DFT results

[DFT-r2SCAN] Zr6Rh7Ga16 (#225): number of electrons in occupied 4d states per Zr atom = 3.1, Zr 4d-band center vs. E_F (occupied states) = -1.94 eV, number of electrons in occupied 4d states per Rh atom = 8.4, Rh 4d-band center vs. E_F (occupied states) = -2.80 eV, number of electrons in occupied 4s states per Ga atom = 1.0, Ga 4s-band center vs. E_F (occupied states) = -7.13 eV
[r2SCAN+U] Sr3TiTaO7 (#44): number of electrons in occupied 3d states per Ti atom = 2.1, Ti 3d-band center vs. E_F (occupied states) = -4.98 eV, number of electrons in occupied 5d states per Ta atom = 2.6, Ta 5d-band center vs. E_F (occupied states) = -7.22 eV, number of electrons in occupied 2p states per O atom = 5.1, O 2p-band center vs. E_F (occupied states) = -5.76 eV
[DFT-r2SCAN] Na4CaCl6 (#63): number of electrons in occupied 3p states per Cl atom = 5.8, band center ε_3p − E_VBM of occupied Cl states = -1.08 eV
[DFT-r2SCAN] YPt2GaGe (#129): number of electrons in occupied 4d states per Y atom = 2.0, Y 4d-band center vs. E_F (occupied states) = -2.82 eV, number of electrons in occupied 5d states per Pt atom = 8.9, Pt 5d-band center vs. E_F (occupied states) = -4.09 eV, number of electrons in occupied 4s states per Ga atom = 1.2, Ga 4s-band center vs. E_F (occupied states) = -7.37 eV
[DFT-r2SCAN] La2PdAl2 (#12): number of electrons in occupied 5d states per La atom = 2.3, La 5d-band center vs. E_F (occupied states) = -1.68 eV, number of electrons in occupied 4f states per La atom = 0.1, La 4f-band center vs. E_F (occupied states) = -1.26 eV, number of electrons in occupied 4d states per Pd atom = 9.3, Pd 4d-band center vs. E_F (occupied states) = -3.41 eV
[DFT-r2SCAN] Na3Li3CdCl8 (#166): number of electrons in occupied 4d states per Cd atom = 10, band center ε_4d − E_VBM of occupied Cd states = -6.30 eV, number of electrons in occupied 3p states per Cl atom = 5.7, band center ε_3p − E_VBM of occupied Cl states = -1.26 eV
[r2SCAN+rVV10] Ba2Sc2Bi2S (#139): number of electrons in occupied 6p states per Bi atom = 4.5, Bi 6p-band center vs. E_F (occupied states) = -2.64 eV, number of electrons in occupied 3p states per S atom = 4.9, S 3p-band center vs. E_F (occupied states) = -5.50 eV
[r2SCAN+rVV10] Mn2TaTe3 (#11): number of electrons in occupied 5p states per Te atom = 4.4, Te 5p-band center vs. E_F (occupied states) = -3.55 eV
[r2SCAN+rVV10] Ac2NSBr (#12): number of electrons in occupied 3p states per S atom = 4.5, band center ε_3p − E_VBM of occupied S states = -2.18 eV, number of electrons in occupied 4p states per Br atom = 5.2, band center ε_4p − E_VBM of occupied Br states = -3.72 eV
[DFT-r2SCAN] BaMnCm2S5 (#140): number of electrons in occupied 5p states per Ba atom = 6.0, band center ε_5p − E_VBM of occupied Ba states = -12.62 eV, number of electrons in occupied 3d states per Mn atom = 5.4, band center ε_3d − E_VBM of occupied Mn states = -2.59 eV, number of electrons in occupied 6d states per curium atom = 1.9, number of electrons in occupied 5f states per curium atom = 7.1
[DFT-r2SCAN] Ce2RhN3 (#71): number of electrons in occupied 5d states per Ce atom = 1.7, Ce 5d-band center vs. E_F (occupied states) = -3.43 eV, number of electrons in occupied 4f states per Ce atom = 1.0, Ce 4f-band center vs. E_F (occupied states) = -1.57 eV, number of electrons in occupied 4d states per Rh atom = 7.6, Rh 4d-band center vs. E_F (occupied states) = -3.11 eV
[DFT-r2SCAN] Sr2Cu4InSn3 (#115): number of electrons in occupied 5s states per Sn atom = 1.6, Sn 5s-band center vs. E_F (occupied states) = -7.44 eV, number of electrons in occupied 5p states per Sn atom = 3.4, Sn 5p-band center vs. E_F (occupied states) = -2.52 eV
[DFT-r2SCAN] Sr2YCu2GaO7 (#46): number of electrons in occupied 4p states per Ga atom = 0.8, band center ε_4p − E_VBM of occupied Ga states = -3.72 eV, number of electrons in occupied 2p states per O atom = 5.1, band center ε_2p − E_VBM of occupied O states = -3.08 eV
[r2SCAN+U] RbYMnWO6 (#4): number of electrons in occupied 4p states per Rb atom = 6.0, band center ε_4p − E_VBM of occupied Rb states = -10.48 eV, number of electrons in occupied 4d states per Y atom = 1.1, band center ε_4d − E_VBM of occupied Y states = -3.98 eV, number of electrons in occupied 3d states per Mn atom = 5.2, band center ε_3d − E_VBM of occupied Mn states = -2.74 eV
[r2SCAN+U] BaNi(SeO3)2 (#62): number of electrons in occupied 2p states per O atom = 5.0, band center ε_2p − E_VBM of occupied O states = -2.79 eV
[DFT-r2SCAN] La3CoRu (#11): number of electrons in occupied 5d states per La atom = 2.3, La 5d-band center vs. E_F (occupied states) = -1.84 eV, number of electrons in occupied 4f states per La atom = 0.2, La 4f-band center vs. E_F (occupied states) = -1.65 eV, number of electrons in occupied 3d states per Co atom = 7.8, Co 3d-band center vs. E_F (occupied states) = -2.00 eV
[DFT-r2SCAN] LaYNi2Al4 (#38): number of electrons in occupied 3d states per Ni atom = 8.9, Ni 3d-band center vs. E_F (occupied states) = -2.14 eV, number of electrons in occupied 3p states per Al atom = 2.3, Al 3p-band center vs. E_F (occupied states) = -2.81 eV
[r2SCAN+rVV10] C8H16N6O6S2 (#2): number of electrons in occupied 2p states per N atom = 4.2, band center ε_2p − E_VBM of occupied N states = -4.71 eV, number of electrons in occupied 3p states per S atom = 1.5, band center ε_3p − E_VBM of occupied S states = -6.25 eV
[r2SCAN+rVV10] C28H28N2NiO2S4 (#2): number of electrons in occupied 2p states per C atom = 2.7, band center ε_2p − E_VBM of occupied C states = -5.87 eV, number of electrons in occupied 2p states per O atom = 4.1, band center ε_2p − E_VBM of occupied O states = -6.21 eV, number of electrons in occupied 3p states per S atom = 4.3, band center ε_3p − E_VBM of occupied S states = -2.77 eV
[DFT-r2SCAN] BiAlCrO6 (#102): number of electrons in occupied 3d states per Cr atom = 3.9, band center ε_3d − E_VBM of occupied Cr states = -2.98 eV, number of electrons in occupied 2p states per O atom = 5.0, band center ε_2p − E_VBM of occupied O states = -3.18 eV
[r2SCAN+U] Li6Mn5O10 (#8): number of electrons in occupied 3d states per Mn atom = 5.0, band center ε_3d − E_VBM of occupied Mn states = -4.23 eV, number of electrons in occupied 2p states per O atom = 5.2, band center ε_2p − E_VBM of occupied O states = -4.17 eV
[DFT-r2SCAN] BaGa2O4 (barium gallate) (#5): number of electrons in occupied 5p states per Ba atom = 5.9, band center ε_5p − E_VBM of occupied Ba states = -10.18 eV, number of electrons in occupied 4s states per Ga atom = 0.5, band center ε_4s − E_VBM of occupied Ga states = -4.78 eV, number of electrons in occupied 4p states per Ga atom = 0.8, band center ε_4p − E_VBM of occupied Ga states = -2.61 eV
[DFT-r2SCAN] YScNiRh (#216): number of electrons in occupied 4d states per Y atom = 2.3, Y 4d-band center vs. E_F (occupied states) = -2.55 eV, number of electrons in occupied 3d states per Sc atom = 1.7, Sc 3d-band center vs. E_F (occupied states) = -2.24 eV, number of electrons in occupied 3d states per Ni atom = 8.9, Ni 3d-band center vs. E_F (occupied states) = -1.82 eV
[DFT-r2SCAN] Ba3PdZn3 (#12): number of electrons in occupied 5p states per Ba atom = 6.0, Ba 5p-band center vs. E_F (occupied states) = -14.24 eV, number of electrons in occupied 4d states per Pd atom = 9.7, Pd 4d-band center vs. E_F (occupied states) = -2.95 eV, number of electrons in occupied 3d states per Zn atom = 10, Zn 3d-band center vs. E_F (occupied states) = -7.36 eV
[DFT-r2SCAN] Na3ZrF7 (Cm): number of electrons in occupied 4d states per Zr atom = 1.5, band center ε_4d − E_VBM of occupied Zr states = -2.70 eV, number of electrons in occupied 2p states per F atom = 5.7, band center ε_2p − E_VBM of occupied F states = -1.48 eV
[DFT-r2SCAN] Zr5AlSb3 (P63/mcm): number of electrons in occupied 5p states per Sb atom = 3.5, Sb 5p-band center vs. E_F (occupied states) = -3.83 eV
[DFT-r2SCAN] Ca3Pt9SiB2 (#164): number of electrons in occupied 5d states per Pt atom = 9.1, Pt 5d-band center vs. E_F (occupied states) = -3.31 eV, number of electrons in occupied 3p states per Si atom = 3.0, Si 3p-band center vs. E_F (occupied states) = -4.34 eV, number of electrons in occupied 2p states per B atom = 2.7, B 2p-band center vs. E_F (occupied states) = -5.11 eV
[r2SCAN+rVV10] CoPd2Te6 (#162): number of electrons in occupied 5p states per Te atom = 4.1, Te 5p-band center vs. E_F (occupied states) = -3.44 eV
[DFT-r2SCAN] BaPd2In2 (C2/m): number of electrons in occupied 5p states per In atom = 2.2, In 5p-band center vs. E_F (occupied states) = -2.33 eV
[r2SCAN+rVV10] Rb3Ag2CaCl9 (#164): number of electrons in occupied 4p states per Rb atom = 6.0, Rb 4p-band center vs. E_F (occupied states) = -9.72 eV, number of electrons in occupied 4d states per Ag atom = 9.5, Ag 4d-band center vs. E_F (occupied states) = -3.62 eV, number of electrons in occupied 3p states per Cl atom = 5.6, Cl 3p-band center vs. E_F (occupied states) = -2.33 eV
[DFT-r2SCAN] La3In2Al (#164): number of electrons in occupied 5p states per In atom = 1.9, In 5p-band center vs. E_F (occupied states) = -1.50 eV, number of electrons in occupied 3p states per Al atom = 1.9, Al 3p-band center vs. E_F (occupied states) = -1.42 eV
[DFT-r2SCAN] Sr2PtH6 (Cmce): number of electrons in occupied 5d states per Pt atom = 9.1, band center ε_5d − E_VBM of occupied Pt states = -3.19 eV, number of electrons in occupied 1s states per H atom = 1.4, band center ε_1s − E_VBM of occupied H states = -3.47 eV